Computed values

Calculations on TiV3S8 (space group Immm) with DFT (r2SCAN) yield an average distance from V to its 6 nearest neighbors of 2.334 Å.

With DFT (r2SCAN), we obtain for V3GeO8 (space group Immm) an average distance from V to its 6 nearest neighbors of 1.929 Å.

Calculations on Ta4TiV3Fe4 (space group P2/m) with DFT (r2SCAN) yield an average distance from V to its 6 nearest neighbors of 2.437 Å and an average distance from Ti to its 6 nearest neighbors of 2.465 Å.

Calculations on TiV3O8 (space group C222) with DFT (r2SCAN) yield an average distance from V to its 6 nearest neighbors of 1.918 Å.

With DFT (r2SCAN), we obtain for NbVP8 (space group C2) an average distance from V to its 6 nearest neighbors of 2.416 Å and an average distance from Nb to its 6 nearest neighbors of 2.486 Å.

With DFT (r2SCAN), we obtain for NbV3O10 (space group P1) an average distance from V to its 6 nearest neighbors of 1.918 Å.

Calculations on Ta3V3N10 (space group Amm2) with DFT (r2SCAN) yield an average distance from V to its 6 nearest neighbors of 2.009 Å.